First-principles data

a-InGaZnO4 model prepared by cooling at 270 K/ps, Ga atom (bonded to 4 O; 3.20 Å from the defect) at interstitial H (charge -1; as H on metal; nearest metals Ga at 1.6 Å, Zn at 3.0 Å, In at 3.0 Å, Zn at 3.1 Å and Ga at 3.2 Å) by r2SCAN (remark: not checked against measurements; a learned potential made the glass; usually not the lowest form at this charge; includes a lasting rearrangement of the glass; without the cell's charged background, about 0.2 eV higher per unit of positive charge; with the core hole its sign may differ) → Ga 1s binding energy shift in the initial-state approximation, relative to the Ga mean in the pristine film 0.28 eV, ΔE_B(Ga 1s, initial state) with respect to the same site in the defect-free cell 0.13 eV